First-principles data

With strained cells' stresses (r2SCAN), we obtain for kesterite-type ZnCu$_2$GeS$_4$ (temperature: 600, bands: hse06, carriers: electrons, doping: 19) a longitudinal elastic constant c$_l$ (input to AMSET) of 133 GPa.